DFT results

At the PET-OMat-S (machine-learned potential) level, Y3Fe2Cd in P4/mmm shows a bulk modulus B0 of 47 GPa.

According to PBEsol, SrCaGe in F-43m has a bulk modulus B0 of 33 GPa.

At the r2SCAN level, Fr3CsBr4Cl4 in Amm2 shows a bulk modulus B0 of 9 GPa.

According to PBEsol, Ta2Ru3Al in Cmmm has a bulk modulus B0 of 259 GPa.